According to rev-vdW-DF2, Sn_6 on H-terminated Si(100)-(2×1), one H per dimer atom (putative global minimum, unreacted with the surface) (remark: the same calculation in r2SCAN+rVV10 missed its lab check; the intact adatom is only metastable; rests on an intact structure that is metastable against reacting with the surface) has a detachment energy of one atom to an isolated adatom of 2.48 eV. At the r2SCAN+rVV10 level, an adsorbed iron cluster of 5 atoms on single-layer MoTe₂ (putative global minimum, unreacted with the surface) (remark: this method missed its lab check; an atom lies within the surface; includes the cost of raising sunken adatoms to the surface; rests on an intact structure that is metastable against reacting with the surface) shows a detachment energy of one atom to an isolated adatom of 0.01 eV. At the r2SCAN+rVV10 level, a 4-atom Sn cluster on bare C54-TiSi2(001) (lowest form found, unreacted with the surface) (remark: this method missed its lab check; rests on an intact structure that is metastable against reacting with the surface; the thin slab distorts; the surface is metastable, as it has a lower form) shows a detachment energy of one atom to an isolated adatom of -0.09 eV. At the r2SCAN+rVV10 level, Ti_3/β-Mo₂N(001) (bare surface) (putative global minimum, unreacted with the surface) (remark: this method missed its lab check; rests on an intact structure that is metastable against reacting with the surface; the slab's magnetism may be an artefact) shows a detachment energy of one atom to an isolated adatom of 0.77 eV. According to rev-vdW-DF2, Pt_5 on β-Si₃N₄(101̄0) (4.5 NH₂ nm⁻² and 4.5 NH nm⁻²) (putative global minimum, unreacted with the surface) (remark: the same calculation in r2SCAN+rVV10 missed its lab check; an atom lies within the surface; may include a change of the surface itself; a lower flat form between the capping groups may have been missed; rests on an intact structure that is metastable against reacting with the surface; the flat form isn't level) has a detachment energy of one atom to an isolated adatom of 1.91 eV. According to PBEsol, a cluster of 5 ruthenium atoms on the (101) face of α-cristobalite SiO₂ bearing 4.9 NH₂ groups per square nanometer (putative global minimum, unreacted with the surface) (remark: the same calculation in r2SCAN+rVV10 missed its lab check; may include a change of the surface itself; an atom lies within the surface; includes a change of depth between the clusters; rests on an intact structure that is metastable against reacting with the surface; the surface is metastable, as it has a lower form) has a detachment energy of one atom to an isolated adatom of 3.65 eV.